Calculated properties

compound; symmetry; theory; remark; result
Ba2HfS4; I4/mmm; r2SCAN and r2SCAN+rVV10; -; highest polar longitudinal optical phonon frequency 427 cm^-1
cadmium beryllium telluride (CdBeTe2); Pmc2_1; r2SCAN+rVV10 and r2SCAN; -; "piezoelectric stress coefficient e33 maximized over crystal orientation 0.06 C/m²; piezoelectric coefficient d33 maximized over crystal orientation 1.2 pC/N; maximum shear piezoelectric response d_shear 2.5 pC/N; magnitude of the piezoelectric charge constant under hydrostatic pressure 0.8 pC/N; largest longitudinal piezoelectric voltage constant 13.8 mV m/N; highest thickness coupling coefficient k_t² 0.1 %"
plutonium bromide (PuBr3); C2/m; r2SCAN+rVV10; -; "computed smallest direct band-gap energy Eg,dir 0.60 eV; computed band gap in the presence of spin-orbit coupling 0.55 eV"
Fe(CO3)(O2); P1; r2SCAN+U+rVV10 and HSE06; signs depend on the cell's orientation; "piezoelectric stress coefficient e11 0.30 C/m²; piezoelectric stress coefficient e12 0.12 C/m²; piezoelectric stress coefficient e13 -0.16 C/m²; piezoelectric stress coefficient e14 -0.02 C/m²; piezoelectric stress coefficient e15 -0.01 C/m²; piezoelectric stress coefficient e16 0.46 C/m²"